{"compound": "TlAlTe2", "space_group": "No. 140", "method": "r2SCAN+rVV10", "static dielectric constant ε0": 28}
{"compound": "barium dititanate (BaTi2O5)", "space_group": "No. 62", "method": "r2SCANh", "static dielectric constant ε0": 18, "measured": "BaTi2O5 (C2): static permittivity = 200 (ceramic, 293 K, at 1 MHz)"}